{"formula": "tetragonal TiTaSb", "sg": "I4/mmm", "xc": "PET-MAD-S 1.6 (machine-learned potential)", "volume [Å³/atom]": 19.4}
{"formula": "triclinic CuAgAl2Se2Te2", "sg": "P1", "xc": "DFT-LDA", "volume [Å³/atom]": 24.6}
{"formula": "monoclinic Lu2SbTe", "sg": "C2/m", "xc": "HSE06 hybrid DFT", "volume [Å³/atom]": 27.9}
{"formula": "rhombohedral SnZnSe2", "sg": "R3m", "xc": "r2SCAN+D3(BJ)", "volume [Å³/atom]": 27.2}
{"formula": "HfWTi2C4", "sg": "Pmmm", "xc": "r2SCAN meta-GGA", "volume [Å³/atom]": 10.7}
{"formula": "tetragonal CsNaLi2Se2", "sg": "P4mm", "xc": "r2SCAN meta-GGA", "volume [Å³/atom]": 26.6}
{"formula": "ZrWSn2Se8", "sg": "C2/m", "xc": "r2SCAN meta-GGA", "volume [Å³/atom]": 26.7}
{"formula": "tetragonal TaNbWMo", "sg": "I4/mmm", "case": "-1.5% (001) biaxial strain", "xc": "HSE06 hybrid DFT", "volume [Å³/atom]": 16.3}